r²SCAN+rVV10 run on silicon (100) surface in the 2×1 reconstruction with one hydrogen atom bonded to each dimer atom, Hf atom (in C13H17HfO; bonded to O and 10 C, and to Si of the surface) of the adsorbed product of the step Si-H* + Hf(MeCp)2Me(OMe) → Si-Hf(MeCp)2(OMe)* + CH4, adsorbed at a surface density of 0.85 × 10¹⁴ per cm² (remark: the product may have lower forms) finished: r(Hf-O) = 1.92 Å, length of the shortest hafnium–carbon bond = 2.46 Å, maximum Hf–C bond length = 2.54 Å, adsorbate–substrate bond distance d(Hf–Si) = 2.79 Å, height z (z = 0 at the top heavy atom of the adsorbate-free surface) = 3.0 Å
r²SCAN+rVV10 run on hydroxylated monoclinic HfO2(-111) surface (2.3 terminal OH/nm², 2.3 bridging OH/nm²), Hf atom (in C7H12HfNO; bonded to O, N and 5 C, and to 2 O of the surface) of the adsorbed product of the step O-Hf(C5H5)(NMe2)2* + H2O → O-Hf(C5H5)(NMe2)(OH)* + HNMe2 (earlier: HfCp(NMe2)3 binds at O-H and loses NMe2 as HNMe2), adsorbed at a surface density of 0.76 × 10¹⁴ per cm² (remark: the product may have lower forms) finished: r(Hf-O) = 2.10 Å, r(Hf-N) = 2.19 Å, length of the shortest hafnium–carbon bond = 2.54 Å, maximum Hf–C bond length = 2.56 Å, minimum Hf–O bond distance to the substrate = 1.93 Å, longest Hf–O bond length to the surface = 2.17 Å
r²SCAN+rVV10 run on α-cristobalite SiO2(101) surface with 4.9 single silanol groups per nm², Hf atom (in C4H9Cl2HfO; bonded to O and 2 Cl, and to 2 O of the surface) of the adsorbed product of the step O-HfCl3* + tBuOH → O-HfCl2(OtBu)* + HCl (earlier: HfCl4 binds at O-H and loses Cl as HCl), adsorbed at a surface density of 0.61 × 10¹⁴ per cm² (remark: the product may have lower forms) finished: r(Hf-O) = 1.93 Å, length of the shortest hafnium–chlorine bond = 2.35 Å, maximum Hf–Cl bond length = 2.41 Å, minimum Hf–O bond distance to the substrate = 1.93 Å, longest Hf–O bond length to the surface = 2.37 Å, height z (z = 0 at the top heavy atom of the adsorbate-free surface) = 1.3 Å